Within PET-OMat-S (machine-learned potential), a neutral Ag vacancy defect in chalcopyrite silver aluminium selenide (#122) (pure-element reservoirs, 32-atom supercell) is found to have an E_form of 0.35 eV.
Within LDA, a 2D form of Janus SnSSe (layer count 2) (remark: doubtful) is found to have an electron affinity (EA) of 5.72 eV.
Sb substituting for Nb in TaNbC2 (#164) (Sb doping level: 12.5%) was studied in r2SCAN, where its lattice parameter along the a axis equals 3.702 Å, its c lattice constant equals 8.947 Å, its ⟨dNN⟩ (dopant site, 5-fold coordination) equals 2.204 Å and its per-atom volume change ΔV/V0 equals 1.125 %.
the Al2Ga3P5 (100) surface (#119) (thickness t = 7.8 Å) was studied in PBE, where its ionisation energy equals 5.52 eV.
Within PET-OMAD-S (machine-learned potential), Lu2Pt2BiSb (#160) is found to have a G_VRH of 48.92 GPa, a VRH Young's modulus of 126.2 GPa, an elastic stiffness c11 of 165.2 GPa, an elastic stiffness c12 of 67.95 GPa, an elastic stiffness c13 of 67.20 GPa and an elastic stiffness c33 of 165.2 GPa.
Within revPBE+D3(BJ), Se substituting for N in GeSi2N4 (#122) (1 out of 16) is found to have a calculated largest spacing between adjacent energy levels near the Fermi level of 0.863 eV and a calculated gap between the highest occupied and lowest unoccupied levels of 0.000 eV.
InGaSe2 (#125) was studied in AM05 (remark: doubtful: it includes the strain energy of another functional's geometry), where its E_mix (ref. InSe and GaSe, both I4/mcm) equals 18.49 meV per atom.
Neutral interstitial Cu in Zr3Ge3N8 (#5) (pure-element reservoirs, 28-atom supercell) was studied in SCAN (remark: doubtful: it includes the strain energy of another functional's geometry), where its E_form equals 2.52 eV.
Within PBE+D3(BJ), neutral Se on the Mo site in MoWSe4 (#164) (supercell size: 36 atoms) is found to have a mean radial shift ⟨Δr⟩ of the defect's first neighbours (negative if inward) of 0.140 Å and a largest atomic shift in the host crystal of 0.193 Å.
the γ-stannous fluoride (001) surface (thickness t = 6.1 Å) was studied in LDA (remark: doubtful: it includes the strain energy of another functional's geometry), where its γ_surf equals 0.47 J/m2.
Within PBE, Li2La2In11Ga (#42) (remark: doubtful: it includes the strain energy of another functional's geometry) is found to have an enthalpy of formation of -0.27 eV per atom.
Within HSEsol, a neutral Mg vacancy defect (4-fold site) in Mg2AsI (#160) (supercell size: 28 atoms) (remark: doubtful) is found to have a total spin moment per cell of 2 μ_B.